crystal; space group; functional; remark; result
CuMnGaS3; Cm; r²SCAN and HSE06; signs depend on the cell's orientation; "piezoelectric constant d31 1.1 pC/N; piezoelectric constant d32 -0.3 pC/N; piezoelectric constant d33 -1.6 pC/N; piezoelectric constant d35 -2.3 pC/N"
SeS; P1; r²SCAN+rVV10; -; "mean phonon frequency ⟨ω⟩ for Se atoms 129 cm^-1; mean phonon frequency ⟨ω⟩ for S atoms 230 cm^-1"